First-principles data

gas-phase protolysis TaH3Cp2 + HCl → TaH3CpCl + CpH by r2SCAN-D4//ωB97X-D3(BJ) (remark: the same calculation in ωB97M-V missed its lab check on activation energies) => enthalpy of activation at 298 K (singlet pathway, from separated reactants) 149.0 kJ mol⁻¹
As solute at the Σ9(114)[1-10] STGB in bcc Mo, solute on the Mo site 1.3 Å away from the interface plane, boundary area of 0.84 nm² per solute atom by r²SCAN (remark: this method missed its lab check) => energy change on moving the solute from a substitutional site in bulk Mo to the segregation site -1.02 eV
rock salt magnesium monoxide, defect pair of a sodium substitutional on magnesium and a titanium substitutional on magnesium, charge-state-specific ground-state geometry by DD-r2SCAN (remark: not checked against measurements) => V_rel (q = -1, EF = VBM) 9.2 Å^3, relaxation volume at charge -1, Fermi level at the bottom of the conduction band -1.1 Å^3
ZrO2(-111) (monoclinic, hydroxylated, bridging OH at 4.5 nm⁻²), C atom (bonded to 3 H and In; 3.5 Å above the adsorbate-free surface's top heavy atom) of intact adsorbed InMe3, at a coverage of 0.75/nm² by PBEsol ΔSCF on r2SCAN+rVV10 geometries (remark: its lab check passed, but had no case like this; a bond of the surface opens) => C 1s binding energy (referenced to the vacuum level of the adsorbate-free surface, calibrated to one measured line) 288.00 eV
ClF3 adsorbed on bare monoclinic HfO2(001), coverage 0.95 per nm², reacted: split into FCl (on O) and 2 × F (on Hf), 2 Cl-F bonds opened by rev-vdW-DF2//r2SCAN+rVV10 (remark: not checked against measurements; the surface is metastable, as it has a lower form) => reactive chemisorption energy, gas-phase reference (negative = exothermic) -4.91 eV
α-cristobalite SiO2(101) with 4.9 OCH3 per nm², Cl atom (in AlCl2; bonded to Al; one of 2 alike) of reacted AlCl3 (split into AlCl2 (on O) and CH3Cl (with CH3 from the slab, with no bond to the surface)), coverage 0.61 per nm² by HSE06 ΔSCF on r2SCAN+rVV10 geometries (remark: not checked against measurements; other products may be lower) => Cl 2p3/2 BE shift (reference: Cl attached to Al in AlCl3 vapor) -2.83 eV
diamond-cubic germanium in Fd-3m, substitutional cobalt impurity, at the measured lattice, charge -1, spin 1, about C3v symmetry, nucleus: Ge with 4 Ge at 2.44 to 2.45 Å, 6.18 Å from the atom with the most spin, mean of 6 alike by HSE (remark: sensitive to the k-mesh; the isotropic part lacks core polarization) => isotropic hyperfine coupling A_iso of the ⁷³Ge nucleus -4.22 MHz, ⁷³Ge axial hyperfine parameter b (defined by A∥ = a + 2b) -0.20 MHz
H2* → 2 H* on the (112) facet of tetragonal WSi2, Si-terminated and precovered with 9.6 Cl per nm², in-plane cell area 1.24 nm² by harmonic transition-state theory on r2SCAN+rVV10//rev-vdW-DF2 (remark: the same calculation in rev-vdW-DF2 missed its lab check on clean surfaces' barriers; a stray imaginary mode, so a lower structure may lie near; the surface itself rearranges; the layer rearranges into a lower form than its reference; the barrier may be far too high, as the path may not begin at the reactant's lowest pose; the saddle has no imaginary mode on a rigid slab; counts from the reactant's rearranged layer; the search may have missed a lower arrangement of the layer; may include a further rebuilding of the surface; DFT didn't follow the whole path) => log10(k1/s⁻¹), forward step, T = 200 °C 3.3, log10(k1/s⁻¹), forward step, T = 300 °C 4.3, log10(k1/s⁻¹), forward step, T = 400 °C 5.1
borophosphosilicate glass with three B and two P to 14 Si (modelled as Si28B6P4O75), reaction P-O + HCl → P-Cl + H-O of one molecule with one P-O bond, at one 1.58 Å bond picked for a low product, with the attacked P bonded to 4 O, and the leaving O to 1 P and 1 Si at an angle of 122° to the bond by rev-vdW-DF2 on r2SCAN+rVV10 geometries (remark: the same calculation in r2SCAN+rVV10 missed its lab check on reaction energies; the glass is a bond-switching model; other bonds change too; the molecule splits at another bond first) => energy of the product minus that of the free molecule plus the empty glass -0.03 eV
reactant complex of the gas-phase abstraction Ir(Me-amd)(CO)2 + OH → Ir(CH3NC(CH3)NCH2)(CO)2 + H2O, doublet; Me-amd: N,N'-dimethylacetamidinate by ωB97X-D3(BJ) => ΔS(298 K, 1 bar) relative to separated reactants -151.0 J/(mol K), length of the additional Ir-O bond between the two reactants 2.12 angstrom, MBO of the extra Ir–O bond between the two reactants 0.72, overall charge on the first reactant's atoms by Hirshfeld (stockholder) partitioning 0.29 e, Nα − Nβ on the first reactant fragment 0.77
bare Co(0001), surface Co atom (bonded to 9 Co, and to 2 C of the adsorbate; 0.2 Å above the adsorbate-free surface's top heavy atom) beside intact adsorbed Mo(C6H6)2, coverage 1.19 per nm² by r2SCAN on r2SCAN+rVV10 geometries (remark: partly dissociated, with a bond stretched by over 18%) => Co Bader charge (ground state) 0.14 e, net Bader charge of the core-ionized cobalt atom, core-hole charge included 0.02 e, ground-state spin moment on the cobalt atom 1.65 μB, m_spin at the Co site (core hole present) 0.33 μB
reaction [Ga(C6H5N3)(H2O)5]³⁺ + C6H5N3 ⇌ [Ga(C6H5N3)2(H2O)4]³⁺ + H2O in aqueous solution, ligand, in any protonation state: benzotriazole by r2SCAN-D4/SMD//B3LYP-D4 with no outer waters (remark: the same calculation in ωB97M-V/SMD missed its lab check; the method's mean absolute error on like measurements is 10.1 log units) => lg K for complex formation at 25 °C 1.3
carbon (C) in Fd-3m, interstitial vanadium diffusion, path: the lowest for long-range travel, charge +1 by GGA-PBEsol => migration barrier Em 3.02 eV
S solute at the (10-13)[1-210] symmetrical tilt grain boundary in hcp Ru, replacing the least crowded ruthenium atom, one solute atom for every 0.67 nm² by r²SCAN (remark: this method missed its lab check) => energy change on moving the solute from a substitutional site in bulk Ru to the segregation site -0.52 eV
a-Ga-Zn-O (cation ratio Ga:Zn = 5:1), Zn atom (bonded to 4 O; 3.08 Å from the defect) at interstitial H (charge -1; as a hydroxyl; nearest metals Ga at 2.3 Å, Ga at 2.4 Å, Ga at 2.6 Å, Ga at 2.7 Å and Zn at 3.1 Å) by r²SCAN (remark: such values missed their lab check; a learned potential made the glass; metals trap two of the electrons) => ⁶⁷Zn quadrupolar coupling constant C_Q -19.6 MHz, asymmetry parameter of the nuclear quadrupole interaction 0.69
bare (111) slab of bixbyite-phase Y2O3, surface Y atom (bonded to 5 O, and to O of the adsorbate; 1.0 Å below the adsorbate-free surface's top heavy atom; one of 3 alike) beside reacted HCOOH (split into CHO2 (on Y) and H (on O)), at a coverage of 0.52/nm² by r2SCAN on r2SCAN+rVV10 geometries (remark: other products may be lower) => Y Bader charge (ground state) 2.22 e, net Bader charge of the core-ionized yttrium atom, core-hole charge included 2.54 e, range of initial-state Y 3d5/2 core-level shifts among like atoms (max − min) 0.20 eV